First-principles data

rev-vdW-DF2 predicts that interstitial fluorine just below the aluminum-terminated (001) surface of θ-phase CuAl$_{2}$ (the most weakly bound atom of an adsorbed layer of 5.5 F atoms/nm² (4 per cell), with the others left on the surface, most stable site 2.15 to 5 Å deep) (remark: this method missed its lab check on pure metals) has an energy with respect to surface-adsorbed F of 1.40 eV.